First-principles data

Na2HgSnSSe3 (space group Cm) by HSE06 -> calculated electronic band gap 1.61 eV
MgRhNiIn (space group F-43m) by r2SCAN -> calculated electronic band gap 0.00 eV